DFT results

Ca3GeN3 (space group No. 148); DFT-PBEsol; hole conductivity effective mass (directional harmonic mean) 1.374 m_0; Voigt–Reuss–Hill shear modulus 54.28 GPa; Young's modulus E in the Hill approximation 133.0 GPa; single-crystal elastic constant C11 160.5 GPa; single-crystal elastic constant C12 42.55 GPa; single-crystal elastic constant C13 47.14 GPa
ZnCdSi2As4 (space group No. 82); DFT-PBEsol; hole conductivity effective mass (directional harmonic mean) 0.150 m_0; alloy formation enthalpy from the I-42d parent compounds ZnSiAs2 and CdSiAs2 9.119 meV/atom; Voigt–Reuss–Hill shear modulus 37.52 GPa; Young's modulus E in the Hill approximation 95.70 GPa; highest Gamma-point phonon wavenumber of the calculated cell 389.6 cm⁻¹; ν_VRH 0.275
InAl4PAs4 (space group Cm); optB86b-vdW; hole conductivity effective mass (directional harmonic mean) 0.248 m_0
cesium lead iodide dibromide (space group No. 36); DFT-r2SCAN; hole conductivity effective mass (directional harmonic mean) 0.826 m_0; Voigt–Reuss–Hill shear modulus 6.74 GPa; Young's modulus E in the Hill approximation 17.76 GPa; alloy formation enthalpy from the Cmcm parent compounds CsPbI3 and CsPbBr3 4.384 meV/atom; ν_VRH 0.318; vL (polycrystal) 2.252 km/s
GaAl2Se3 (space group C2/m); rev-vdW-DF2; hole conductivity effective mass (directional harmonic mean) 0.628 m_0
titanium mercury bromide Ti2HgBr4 (space group No. 12); DFT-r2SCAN (remark: doubtful: the gap is so narrow that the bands may be inverted); hole conductivity effective mass (directional harmonic mean) 1.567 m_0
YSO (space group No. 64); DFT-r2SCAN; hole conductivity effective mass (directional harmonic mean) 0.605 m_0
RaAgSF (space group No. 129); DFT-PBEsol; hole conductivity effective mass (directional harmonic mean) 0.657 m_0; Voigt–Reuss–Hill shear modulus 25.78 GPa; Young's modulus E in the Hill approximation 67.44 GPa; single-crystal elastic constant C11 101.1 GPa; single-crystal elastic constant C12 32.60 GPa
PdP2S6 (space group No. 5); DFT (LDA); hole conductivity effective mass (directional harmonic mean) 0.934 m_0
MgCd2ZnTeS3 (space group Cm); SCAN+rVV10; hole conductivity effective mass (directional harmonic mean) 0.379 m_0; alloy formation enthalpy from the P-42m parent compounds MgCd2ZnTe4 and MgCd2ZnS4 37.72 meV/atom
Sr4Ti2MoRuO12 (space group I4/mmm); DFT-HSE06 (remark: doubtful); hole conductivity effective mass (directional harmonic mean) 4.122 m_0
Sr4ZnCdGe4O2S12 (space group No. 81); DFT-PBEsol (remark: doubtful); hole conductivity effective mass (directional harmonic mean) 2.288 m_0
InAl4P2As3 (space group No. 44); TASK; hole conductivity effective mass (directional harmonic mean) 0.358 m_0
SnSi2GeSe8 (space group No. 5); DFT-r2SCAN (remark: doubtful); hole conductivity effective mass (directional harmonic mean) 0.620 m_0
MgZn3SeTe3 (space group No. 25); DFT-HSE06 (remark: doubtful); hole conductivity effective mass (directional harmonic mean) 0.411 m_0
Li2CuPS4 (space group No. 39); DFT-PBEsol (remark: doubtful); hole conductivity effective mass (directional harmonic mean) 1.173 m_0